First-principles data

1. Ag4InBi (F-43m): SevenNet-l3i5 (machine-learned potential) mean atomic volume 21.4 Å³ per atom